Calculations on the recoil ejection of Si2HF3 from the surface of H/Si(111) (initially one H atop each surface Si) with 2.6 × 10¹⁴ cm⁻² of added HF (Si₂HF₃ group with 2 Si–Si bonds to the solid and its Si at 2.96 Å below the outermost atom, launched as a whole along the outward normal, 1.15 nm² surface cell, T = 0 K) with r2SCAN+rVV10 on r2SCAN geometries (remark: the same calculation in r2SCAN missed its lab check on differences between elements' cohesive energies) yield a frozen-atom removal energy (to take neutral Si2HF3 far away with every atom frozen) of 5.38 eV.
With r2SCAN+rVV10 on r2SCAN geometries, we obtain for the recoil ejection of Hf from the surface of monoclinic HfO₂(1̄11), initially bare, with O replaced by 2 Br at 3.1 per nm² (Hf pushed directly away from the surface along its normal, 5 Hf-O and 2 Hf-Br bonds holding it, 2.43 Å beneath the uppermost atom, 1.31 nm² cell at 0 K) (remark: not checked against measurements) a frozen-atom removal energy (to take neutral Hf far away with every atom frozen) of 23.64 eV.